{"compound": "Fe7HfZr", "space_group": "No. 8", "system": "1/1 SL", "method": "mBEEF", "net spin moment [μB/atom]": 1.67}
{"compound": "AgCu6In", "space_group": "No. 187", "method": "r2SCAN", "formation energy from the elements [eV atom⁻¹]": 0.04}
{"compound": "BaMgSi2SrZn", "space_group": "No. 25", "system": "1/1 SL", "method": "r2SCAN", "formation energy from the elements [eV atom⁻¹]": -0.43}
{"compound": "BaLu2O2", "space_group": "No. 139", "method": "SOGGA", "average volume per atom [Å³/atom]": 26.1}
{"compound": "LiTlBr2Cl2", "space_group": "Cm", "system": "1 + 1 superlattice", "method": "r²SCAN+D3(BJ)", "K0 [GPa]": 18}
{"compound": "NiSnSr", "space_group": "No. 12", "method": "PBEsol", "mean density of states in a window of roughly ±0.4 eV centred on EF [states/eV per atom]": 0.533}
{"compound": "O4SiTi", "space_group": "No. 109", "method": "MS1", "hole conductivity effective mass (directional harmonic mean) [mₑ]": 1.576}
{"compound": "BaO4Sr", "space_group": "No. 2", "system": "2/2 SL", "method": "r2SCAN", "formation energy from the elements [eV atom⁻¹]": -2.13}
{"compound": "Ag3Au3Sn2", "space_group": "Pmn21", "system": "2 + 2 superlattice", "method": "r2SCAN", "mean Au–neighbor distance (12 nearest neighbors) [Å]": 3.009}
{"compound": "AlGa2SbSe4Te2", "space_group": "No. 160", "system": "1/1 SL", "method": "rev-vdW-DF2", "average volume per atom [Å³/atom]": 26.9}
{"compound": "L12 Co3Pt", "method": "PBEsol", "calculated bandgap [eV]": 0.00}
{"compound": "Ag2FeHfZn2", "space_group": "No. 44", "system": "1/1 SL", "method": "PBEsol", "K0 [GPa]": 133}
{"compound": "GeNi4Si", "space_group": "No. 123", "method": "MACE-MPA-0 (machine-learned potential)", "average volume per atom [Å³/atom]": 13.2}
{"compound": "Cu2Pd3Zn", "space_group": "No. 164", "method": "r2SCAN", "mass per unit volume [g cm⁻³]": 10.52, "average distance from each atom to its closest neighbor [Å]": 2.582, "a-axis lattice constant [Å]": 4.236, "unit-cell edge length c [Å]": 5.198, "mean Zn–neighbor distance (8 nearest neighbors) [Å]": 2.593}
{"compound": "TiRh4Zn2Al", "space_group": "P4/mmm", "method": "MS-B86bl", "remark": "doubtful: it includes the strain energy of another functional's geometry", "formation energy from the elements [eV atom⁻¹]": -0.84}
{"compound": "FeRhTi2", "space_group": "No. 225", "method": "optPBE-vdW", "formation energy from the elements [eV atom⁻¹]": -0.57}
{"compound": "AgMgP", "space_group": "No. 129", "method": "r2SCAN", "average volume per atom [Å³/atom]": 17.7}
{"compound": "Cd2Mg2S4SeTeZn2", "space_group": "No. 8", "system": "2/2 SL", "method": "r2SCAN", "mean Cd–neighbor distance (4 nearest neighbors) [Å]": 2.591, "mean Zn–neighbor distance (4 nearest neighbors) [Å]": 2.444}
{"compound": "ScTiCuAl3", "space_group": "P-6m2", "system": "2 + 2 superlattice", "method": "revTPSS", "mean density of states in a window of roughly ±0.4 eV centred on EF [states/eV per atom]": 0.597}
{"compound": "CdBr2", "system": "sheet, two layers, turned 180°, Br over Br", "method": "r²SCAN+D3(BJ)", "electron affinity [eV]": 3.81}
{"compound": "FeTa2V", "space_group": "No. 123", "method": "r2SCAN", "remark": "doubtful", "mean density of states in a window of roughly ±0.4 eV centred on EF [states/eV per atom]": 0.773, "spin polarisation near the Fermi level [%]": 14.07, "maximum spin magnetic moment on a single atom [Bohr magnetons]": 1.447}
{"compound": "Al2InPSb2", "space_group": "No. 44", "method": "PBEsol", "formation energy from the elements [eV atom⁻¹]": -0.19}
{"compound": "CoFeNi2", "space_group": "No. 25", "method": "PBEsol", "net spin moment [μB/atom]": 1.36}
{"compound": "AgInSe2", "space_group": "No. 166", "method": "PBEsol", "remark": "doubtful: the average over energy may be far from the value at the Fermi level itself, and can even change the other way", "mean density of states in a window of roughly ±0.4 eV centred on EF [states/eV per atom]": 0.356}
{"compound": "BiSbTa2Zr4", "space_group": "No. 123", "system": "2/2 SL", "method": "r2SCAN", "formation energy from the elements [eV atom⁻¹]": -0.28}
{"compound": "AgAu", "space_group": "Pm-3m", "system": "1 + 1 superlattice", "method": "PBEsol", "calculated bandgap [eV]": 0.00}
{"compound": "AsBaCu", "space_group": "No. 63", "method": "HSE06", "calculated bandgap [eV]": 0.42}
{"compound": "Ag3Cu3Ti2", "space_group": "No. 25", "system": "1/1 SL", "method": "PBEsol+DMFT", "calculated bandgap [eV]": 0.00}
{"compound": "HfIr2Ti", "space_group": "No. 123", "system": "1/1 SL", "method": "optB88-vdW", "average volume per atom [Å³/atom]": 16.3}
{"compound": "Cu2CdGeSe2S2", "space_group": "P-42m", "system": "2 + 2 superlattice", "method": "PET-OMAD-S (machine-learned potential)", "Voigt–Reuss–Hill shear modulus [GPa]": 23.90, "E_Hill [GPa]": 64.36, "Poisson's ratio (Voigt–Reuss–Hill average)": 0.346, "longitudinal sound velocity vl (polycrystalline) [km s⁻¹]": 4.377, "vt (polycrystal) [km s⁻¹]": 2.122, "θD from the mean sound velocity [K]": 257.8}
{"compound": "NbNiPd", "space_group": "No. 47", "system": "1/1 SL", "method": "TPSS", "mean density of states in a window of roughly ±0.4 eV centred on EF [states/eV per atom]": 0.717}
{"compound": "Ti3Sn", "space_group": "Pm-3n", "method": "r2SCAN", "mean density of states in a window of roughly ±0.4 eV centred on EF [states/eV per atom]": 1.433}